Computed values

Formula & Space group & Case & Functional & Remark & Rh–C distance to the 3 nearest C neighbors [Å] & Spring constant along the Rh–C axis for each of the 3 nearest C atoms [eV/Å²] & Separation between rhodium and its 4th closest neighboring carbon atom [Å] & k$_{stretch}$(Rh–C) for the 4th nearest C [eV/Å²] \\
\hline
4H-carborundum & No. 186 & Rh incorporated on the Si sublattice (Rh$_{\mathrm{Si}}$), 4H host, defect with net charge +1 on the hexagonal silicon lattice site & DFT (PBEsol) & from a small supercell, whose images affect the defect strongly & 1.97 & 10.4 & 1.99 & 10.2 \\